[r²SCAN+rVV10] orthorhombic KLiNp2Se4 [Cmcm]: ΔE_f = -1.75 eV/atom
[r²SCAN] tetragonal SrIn2Ga2 [I4/mmm]: cell volume per atom = 25.5 Å3/atom